PBEsol run on PtCo₃Si₄ (space group Amm2, no. 38), Au replacing Co (Au_Co) (12-fold site), on 1 of 12 sublattice sites finished: density of states N(E) averaged over approximately EF ± 0.4 eV = 0.511 states/eV per atom, spin polarisation of the electronic states near the Fermi level = -4.76 %, net spin magnetisation per cell = 0.468 μB, maximum site-projected spin moment = 0.185 μB